{"formula": "Be2P2S6", "sg": "C2/m", "xc": "r2SCAN+rVV10", "mean electron mass [m_e]": 0.52}
{"formula": "orthorhombic InS", "sg": "Pnnm", "xc": "r2SCAN+rVV10", "mean electron mass [m_e]": 0.30, "expt.": "electron mass = 0.4 m_e (orthorhombic)"}
{"formula": "FeAuSe2", "sg": "I-42d", "xc": "r2SCAN meta-GGA", "mean electron mass [m_e]": 1.31}
{"formula": "Al2Te5", "sg": "C2/m", "xc": "r2SCAN meta-GGA", "mean electron mass [m_e]": 0.44}
{"formula": "Mg2AsN3", "sg": "Cmc2_1", "xc": "r2SCAN meta-GGA", "mean electron mass [m_e]": 0.30}
{"formula": "BiRhTe", "sg": "P2_13", "xc": "r2SCAN meta-GGA", "mean electron mass [m_e]": 1.18}
{"formula": "LiBa2CuH6", "sg": "Fm-3m", "xc": "r2SCAN meta-GGA", "mean electron mass [m_e]": 0.50}
{"formula": "CuBS2", "sg": "I-42d", "xc": "r2SCAN+rVV10", "mean electron mass [m_e]": 0.45}